Simulation summary

r²SCAN gives HfTi2V6Mn3 [Immm] (biaxially strained by -2.4% in the (001) plane) a unit-cell parameter a of 4.106 Å, a b-axis lattice constant of 8.501 Å, a cell parameter along the c axis of 9.086 Å, a mass density of 7.799 g/cm³, a nearest-neighbor distance averaged over all atoms of 2.482 Å and a minimum distance from Ti to its nearest neighbors of 2.528 Å.